DFT results

At the PBEsol energies in the five-frequency model level, Sb in a dilute Cu–Sb alloy at 250 °C and −1.5 GPa (remark: positive pressure is hydrostatic tension) shows an activation energy for solute diffusion of 1.80 eV.